Calculated properties

According to rev-vdW-DF2, AlB2N3 (space group Cm) (+2.4% biaxial strain in the (001) plane) has a distance from aluminum to the furthest atom in its first coordination sphere of 2.007 Å and a perpendicular strain ε⊥ along the (001) normal of -2.120 %.

According to r²SCAN, Al2ScLaO6 (space group Imm2) (+1% uniaxial strain along [001]) has a distance from aluminum to the furthest atom in its first coordination sphere of 1.962 Å and a mean transverse normal strain of -0.256 %.

According to GGA-PBE, AlIrCoTi (space group Pmmm) (+2% biaxial strain in the (010) plane) has a distance from aluminum to the furthest atom in its first coordination sphere of 2.871 Å and a perpendicular strain ε⊥ along the (010) normal of -1.878 %.

According to GGA-PBEsol, AlScO3 (space group Cm) (+1.5% biaxial strain in the (100) plane) has a distance from aluminum to the furthest atom in its first coordination sphere of 2.155 Å and a perpendicular strain ε⊥ along the (100) normal of -1.867 %.

According to GGA-PBEsol, AlCrB3 (space group Cm) (-2% biaxial strain in the (001) plane) has a distance from aluminum to the furthest atom in its first coordination sphere of 2.511 Å and a perpendicular strain ε⊥ along the (001) normal of 0.735 %.

At the GGA-PBEsol level, Al2GaN3 (space group Cm) (+0.75% biaxial strain in the (010) plane) shows a distance from aluminum to the furthest atom in its first coordination sphere of 1.917 Å and a perpendicular strain ε⊥ along the (010) normal of -0.456 %.

At the GGA-PBEsol level, InGaAlSb3 (space group Imm2) (-1% biaxial strain in the (100) plane) shows a distance from aluminum to the furthest atom in its first coordination sphere of 2.677 Å and a perpendicular strain ε⊥ along the (100) normal of 0.682 %.

At the GGA-PBEsol level, Al2GaSr2Ge (space group Pmm2) (-0.75% biaxial strain in the (100) plane) shows a distance from aluminum to the furthest atom in its first coordination sphere of 2.525 Å and a perpendicular strain ε⊥ along the (100) normal of 0.326 %.

At the r²SCAN level, ordered Sc0.5Al0.5N (space group Cm) (-0.5% biaxial strain in the (010) plane) shows a distance from aluminum to the furthest atom in its first coordination sphere of 1.957 Å.

According to r²SCAN, Al3B5As8 (space group Cm) (-2% biaxial strain in the (010) plane) has a distance from aluminum to the furthest atom in its first coordination sphere of 2.431 Å and a perpendicular strain ε⊥ along the (010) normal of 0.938 %.

At the r²SCAN level, Al7Cu (space group C2/m) (-3.6% biaxial strain in the (001) plane) shows a distance from aluminum to the furthest atom in its first coordination sphere of 2.858 Å and a perpendicular strain ε⊥ along the (001) normal of 3.410 %.

According to GGA-PBE, Al3Y2BN6 (space group Cm) (at 3 GPa) has a distance from aluminum to the furthest atom in its first coordination sphere of 2.007 Å and a volume strain εV of -2.535 %.

According to GGA-PBEsol, ordered AlP0.75As0.25 (space group Pm) (-1.5% biaxial strain in the (100) plane) has a distance from aluminum to the furthest atom in its first coordination sphere of 2.438 Å and a perpendicular strain ε⊥ along the (100) normal of 1.092 %.

According to r²SCAN, Al4CuRu (space group Cmmm) (-1% biaxial strain in the (100) plane) has a distance from aluminum to the furthest atom in its first coordination sphere of 3.133 Å and a perpendicular strain ε⊥ along the (100) normal of 0.869 %.

According to GGA-PBEsol, Al4VNbSc2Sb4 (space group C222) (-0.8% biaxial strain in the (010) plane) has a distance from aluminum to the furthest atom in its first coordination sphere of 3.564 Å and a perpendicular strain ε⊥ along the (010) normal of 0.316 %.

According to GGA-PBE, AlIn4ScN6 (space group Cm) (-2% uniaxial strain along [100]) has a distance from aluminum to the furthest atom in its first coordination sphere of 2.009 Å and a mean transverse normal strain of 0.623 %.

According to GGA-PBE, AlIn2AsSb2 (space group Pm) (+0.5% biaxial strain in the (010) plane) has a distance from aluminum to the furthest atom in its first coordination sphere of 2.736 Å and a perpendicular strain ε⊥ along the (010) normal of -0.307 %.

According to r²SCAN, Al6Ru3Ti (space group Amm2) has a distance from aluminum to the furthest atom in its first coordination sphere of 3.114 Å.

According to r²SCAN, AlGa2N3 (space group Imm2) (+1% uniaxial strain along [010]) has a distance from aluminum to the furthest atom in its first coordination sphere of 1.895 Å and a mean transverse normal strain of -0.247 %.

At the GGA-PBEsol level, Ti3Co2Al2 (space group C2/m) (-1.5% biaxial strain in the (001) plane) shows a distance from aluminum to the furthest atom in its first coordination sphere of 3.113 Å and a perpendicular strain ε⊥ along the (001) normal of 2.006 %.

At the r²SCAN level, AlInSc5N7 (space group Cm) (-1.6% biaxial strain in the (001) plane) shows a distance from aluminum to the furthest atom in its first coordination sphere of 2.148 Å and a perpendicular strain ε⊥ along the (001) normal of 0.800 %.

At the GGA-PBE level, AlTaO4 (space group Pbcn) (-3% biaxial strain in the (100) plane) shows a distance from aluminum to the furthest atom in its first coordination sphere of 1.907 Å and a perpendicular strain ε⊥ along the (100) normal of 2.781 %.

At the GGA-PBE level, Al3Ga3P5As (space group Pmm2) (+1% uniaxial strain along [100]) shows a distance from aluminum to the furthest atom in its first coordination sphere of 2.464 Å and a mean transverse normal strain of -0.236 %.

At the GGA-PBE level, ordered TiGa0.5Al0.5 (space group Cmmm) (-0.75% uniaxial strain along [010]) shows a distance from aluminum to the furthest atom in its first coordination sphere of 2.830 Å and a mean transverse normal strain of 0.246 %.